How well do first-principles methods describe ThSiTe (P4/nmm)?

Density
- calculated, r2SCAN: 7.92 g/cm³
- calculated, r2SCAN+D4: 8.01 g/cm³
- calculated, r2SCAN+rVV10: 8.02 g/cm³
- expt.: 7.97 g/cm³ (tetragonal, powder, directly measured)